## hexagonal Au2ZnGa2 (space group P6_3/mmc, hexagonal), Cu at the Au position, sublattice concentration 1/12
DFT (r2SCAN) results
density of states within about 0.4 eV of the Fermi energy: 0.346 states/eV per atom

## rhombohedral BaCa2Zn2Ga2 (space group R-3m, rhombohedral), neutral Ga-site vacancy, 28 atoms per supercell, pure elements as reference
MACE-MPA-0 (machine-learned potential) results
formation energy E_f: 1.57 eV

## monoclinic W2Mo7Pt3 (space group Pm, monoclinic), neutral antisite Pt on the Mo sublattice (site 1 of 4), calculated in a cell of 24 atoms
HSE03 results
density of states within about 0.4 eV of the Fermi energy: 0.624 states/eV per atom

## Sr3CaFe4O12 (space group P4/mmm), Cu substituting for Fe, 1 in 8
DFT (r2SCAN) results
remark: doubtful
density of states within about 0.4 eV of the Fermi energy: 0.131 states/eV per atom
electron spin polarization in an energy window around E_F: 23.86 %
net spin magnetisation per cell: 24.92 Bohr magnetons
largest atomic spin magnetic moment: 3.155 Bohr magnetons

## SrCuTaS4 (space group P21/m), (110) surface, 9.2 Å film
r2SCAN+D3(BJ)-ATM+SOC results
remark: doubtful: it includes the strain energy of another functional's geometry
surface energy: 0.46 J/m^2

## ZrSnS4, neutral antisite S on the Sn sublattice in a sheet, calculated in a cell of 36 atoms
DFT-PBEsol results
remark: doubtful
E_vac − E_CBM: 5.36 eV

## tetragonal RuCo2Cu (space group P4/mmm, tetragonal), Fe at the Cu position, sublattice concentration 1/8
SevenNet-0 (machine-learned potential) results
substitutional energy: -0.46 eV

## hexagonal Nb2Cr3Si (space group P6_3/mmc, hexagonal)
hybrid DFT (HSE06) results
density of states within about 0.4 eV of the Fermi energy: 0.317 states/eV per atom